DFT results

NbMoS2Se2 (P-6m2)
functional: PBE
density of states within about 0.4 eV of the Fermi level: 0.425 states/eV per atom

W2SeTe3 (Pm), Nb_W center (site 2 of 4), 25% Nb doping
functional: r2SCAN
density of states within about 0.4 eV of the Fermi level: 0.307 states/eV per atom

NbScSi4 (I4/mmm), W_Nb center, 1 of 4 replaced
functional: PBE
density of states within about 0.4 eV of the Fermi level: 0.545 states/eV per atom

ZrTiSi4 (F222), neutral Ti-on-Zr antisite, 36-atom cell
functional: r2SCAN
density of states within about 0.4 eV of the Fermi level: 0.339 states/eV per atom

PdTa2S3Se3, sheet
functional: r2SCAN
density of states within about 0.4 eV of the Fermi level: 0.125 states/eV per atom

PbSiGe2 (P1)
functional: r2SCAN
density of states within about 0.4 eV of the Fermi level: 0.078 states/eV per atom

TaAl5 (P6322), Hg substituting for Al (site 2 of 3), 10% Hg
functional: r2SCAN+SOC
density of states within about 0.4 eV of the Fermi level: 0.458 states/eV per atom

AlTi2N MAX phase, Ga_Al center, 25% Ga doping
functional: r2SCAN
density of states within about 0.4 eV of the Fermi level: 0.420 states/eV per atom